{"compound": "ordered KBr0.25Cl0.75", "space_group": "#221", "method": "HSE03", "calculated energy band gap [eV]": 6.01}